Calculated properties

| Formula | Case | Theory | Remark | Highest harmonic eigenfrequency of the guest with the glass immobilised [cm^-1] | Guest harm. vib. freq. (2nd highest, glass fixed) [cm^-1] | Guest harm. vib. freq. (3rd highest, glass fixed) [cm^-1] | 4th largest harmonic wavenumber of the guest species with the host immobilized [cm^-1] | 5th largest harmonic wavenumber of the guest species with the host immobilized [cm^-1] | 6th largest harmonic wavenumber of the guest species with the host immobilized [cm^-1] |
|---|---|---|---|---|---|---|---|---|---|
| non-crystalline SiBCN with 8 atom % H (represented by Si₂₈B₂₄N₅₄C₈H₁₀) | one CO2 molecule, at one cell's bottleneck, in a ring of 5 Si, 4 B, 1 C and 8 N atoms, centred 1.32 Å from the nearest atom of the undisturbed glass, closest contact O to H 2.04 Å, at the transition state | r²SCAN+rVV10 | the glass is a bond-switching model; for the intact gas, which may also react with the glass | 2390 | 1340 | 610 | 550 | 250 | 230 |